Compound, Symmetry, Functional, Result
La2Ni2GeSi, "P4mm, #99", DFT-r2SCAN, average QTAIM atomic volume of La 25.0 Å3; average QTAIM atomic volume of Ni 13.9 Å3; average QTAIM atomic volume of Ge 23.5 Å3; average QTAIM atomic volume of Si 22.1 Å3
Pd3Cu2Au3, "Immm, #71", DFT-r2SCAN, color coordinate L* 81; redness (a*) 1; b* (CIELAB color) 5; colour coordinate C* (CIELAB) 5
As4Se2S3, "C2/c, #15", r2SCAN+rVV10, conduction-band effective mass at 10° from [10−1] 0.44 m₀; conduction-band effective mass at 2° from [101] 0.70 m₀; electron effective mass along b 1.0 m₀
ZrPdZn, "Cmcm, #63", DFT-r2SCAN, magnitude of CQ(Pd) 94.0 MHz; highest NQR transition frequency for Pd 27.3 MHz; EFG Vzz (Zn) 5.16 ×10²¹ V/m²; quadrupole asymmetry parameter for zinc 0.47; magnitude of CQ(Zn) 15.2 MHz; highest NQR transition frequency for Zn 4.40 MHz
MgFe3O(PO4)3, P21/m, r2SCAN+U, average electron effective mass 3.60 m₀
M-Nb2O5, I4/mmm, r2SCAN+SOC, magnitude of the valence-band spin splitting 0.00 meV; α (VB spin splitting) 0.00 eV Å; conduction band spin-splitting energy 0.00 meV; spin-splitting coefficient αCB 0.00 eV Å
Rb2NaAlP2, "Ibam, #72", DFT-r2SCAN, non-SOC r2SCAN band gap 2.05 eV
Tl4OsO5, I4, r2SCAN+SOC, magnitude of the valence-band spin splitting 63 meV; conduction band spin-splitting energy 140 meV; spin-splitting coefficient αCB 0.62 eV Å
Ba2Au3Ga, Pmm2, DFT-r2SCAN, C44 14.3 GPa; C55 20.2 GPa; C66 18.0 GPa
Hf2Fe2Co5, "Fmmm, #69", DFT-r2SCAN, number of 5d electrons per hafnium atom in filled states 3.2; mean energy of the filled hafnium 5d states measured from the Fermi level -2.72 eV; number of 3d electrons per iron atom in filled states 6.8; mean energy of the filled iron 3d states measured from the Fermi level -2.85 eV; number of 3d electrons per cobalt atom in filled states 7.8; mean energy of the filled cobalt 3d states measured from the Fermi level -2.60 eV
V2Ru3Ge, "Cmmm, #65", DFT-r2SCAN, EFG Vzz (Ge) 1.62 ×10²¹ V/m²; quadrupole asymmetry parameter for germanium 0.81; magnitude of CQ(Ge) 7.69 MHz; highest NQR transition frequency for Ge 1.21 MHz
V4AlC2Sb, P-6m2, DFT-r2SCAN, ΔEf -0.41 eV per atom